First-principles data

compound; symmetry; system; method; shortest C–Nb bond length, q = 0 [angstrom]; off-centre displacement of the C atom at charge 0 [angstrom]; shortest C–Nb bond length, q = -1 [angstrom]; off-centre displacement of the C atom at charge -1 [angstrom]; shortest C–Nb bond length, q = -2 [angstrom]; off-centre displacement of the C atom at charge -2 [angstrom]
α-niobium(IV) oxide; I4_1/a; C_O, Wyckoff position 16f, coordinated by 3 Nb at 2.04 Å on average; r2SCAN; 1.96; 0.18; 1.97; 0.18; 1.93; 0.25